1. Cs2HAsO4·2H2O (space group No. 14): r2SCAN meta-GGA ion-clamped dielectric constant 2.47, vibrational part of the static dielectric constant 4.65, index of refraction (n) 1.57, n_max − n_min 0.011, below-bandgap Fresnel reflectance 0.050, α_el 15.8 Å³ per formula unit